Calculated properties

a bilayer of WSiGeN4 (N-Si-N-W-N-Ge-N from the bottom) on WSi2N4 sliding from AbBcBbA BcCaCcB to AbBcBbA CaAbAaC stacking (sites lettered from the bottom, anions in capitals, strained to a common lattice) was studied in optB86b-vdW (remark: not checked against measurements; this method probably binds layers somewhat too strongly), where its interlayer binding energy (in AbBcBbA BcCaCcB stacking) equals 27.38 meV/Å², its sliding barrier (out of AbBcBbA BcCaCcB stacking) equals 12.67 meV per unit cell, its sliding barrier per area (out of AbBcBbA BcCaCcB stacking) equals 1.702 meV/Å² and its sliding barrier (out of AbBcBbA CaAbAaC stacking) equals 12.63 meV per unit cell.

a stack of MoS2, MoS2 and WS2 (bottom to top) in AbA BaB CbC stacking (stacking listed bottom to top, anions in uppercase, layers strained to a common in-plane lattice constant) was studied in optB86b-vdW (remark: not checked against measurements; this method probably binds layers somewhat too strongly), where its interlayer binding energy (per interface) equals 25.24 meV/Å².

a vertical stack of monolayer PtSe2 (top) and polar monolayer CuGaP2Se6 (bottom) (√3×√3 supercell stacked on 1×1 with a 30° rotation, lattice mismatch taken up by the polar layer, whose dipole points towards the PtSe2 on its side with Cu) was studied in optB86b-vdW (remark: not checked against measurements; sensitive to the choice of valence shells), where its interlayer binding energy equals 23.31 meV/Å² and its interlayer spacing between the facing atomic planes equals 2.690 Å.

Within rev-vdW-DF2, a bilayer of α-In2Se3-type Ga2S3 (fourfold side up) on α-In2Se3-type Ga2S3 (fourfold side down) sliding from AbBcA BaCcB to AbBcA CbAaC stacking (sites lettered from the bottom, anions in capitals) (remark: not checked against measurements; this method probably binds layers somewhat too strongly) is found to have an interlayer binding energy of 16.99 meV/Å².

AbA CaC AbA CaC AbA-stacked 5-layer WSe2 (stacking listed bottom to top, anions in uppercase) was studied in optB86b-vdW (remark: not checked against measurements; sensitive to the choice of valence shells), where its interlayer binding energy (per interface) equals 24.82 meV/Å².

5-layer MoS2 with AbA BcB CaC AbA BaB stacking (stacking listed bottom to top, anions in uppercase) was studied in optB86b-vdW (remark: not checked against measurements; this method probably binds layers somewhat too strongly), where its interlayer binding energy (per interface) equals 25.26 meV/Å².

a bilayer of WSiGeN4 (N-Si-N-W-N-Ge-N from the bottom) sliding from AbBcBbA BcCaCcB to AbBcBbA CaAbAaC stacking (stacking listed bottom to top, anions in uppercase) was studied in optB86b-vdW (remark: not checked against measurements; this method probably binds layers somewhat too strongly), where its interlayer binding energy (in AbBcBbA CaAbAaC stacking) equals 27.17 meV/Å², its sliding barrier (out of AbBcBbA CaAbAaC stacking) equals 16.34 meV per unit cell, its sliding barrier per area (out of AbBcBbA CaAbAaC stacking) equals 2.157 meV/Å² and its sliding barrier (out of AbBcBbA BcCaCcB stacking) equals 10.58 meV per unit cell.

Within rev-vdW-DF2, a 4-layer stack of H-MoTe2 in AbA BcB CaC AcA stacking (stacking listed bottom to top, anions in uppercase) (remark: not checked against measurements; sensitive to the choice of valence shells) is found to have an interlayer binding energy (per interface) of 23.22 meV/Å².

Within r2SCAN+rVV10, a vertical stack of monolayer GaS (top) and polar monolayer CuBiP2S6 (bottom) (√3×√3 supercell stacked on 1×1 with a 30° rotation, lattice mismatch taken up by the polar layer, whose dipole points towards the GaS on its side with Cu) (remark: not checked against measurements) is found to have an interlayer binding energy of 16.48 meV/Å², an interlayer spacing between the facing atomic planes of 3.180 Å, an electrostatic potential step (vacuum above minus below) of 0.326 V and an electron transfer from the polar layer to GaS of -0.24 ×10¹² cm⁻².

Within LDA, a 6-layer stack of BN in Ab Ca Ab Ca Ab Bc stacking (stacking listed bottom to top, anions in uppercase) (remark: not checked against measurements; the LDA lacks long-range dispersion) is found to have an interlayer binding energy (per interface) of 10.30 meV/Å².

the SnSSe-on-PtSe2 bilayer, with the SnSSe layer ordered Se-Sn-S upward, going from AbC AbC to AbC BcA stacking by sliding (stacking listed bottom to top, anions in uppercase, layers strained to a common in-plane lattice constant) was studied in r2SCAN+rVV10 (remark: not checked against measurements), where its interlayer binding energy (in AbC BcA stacking) equals 18.41 meV/Å², its sliding barrier (out of AbC BcA stacking) equals 23.69 meV per unit cell, its sliding barrier per area (out of AbC BcA stacking) equals 1.987 meV/Å², its sliding barrier (out of AbC AbC stacking) equals 15.05 meV per unit cell and its peak interlayer shear stress (out of AbC BcA stacking) equals 435 MPa.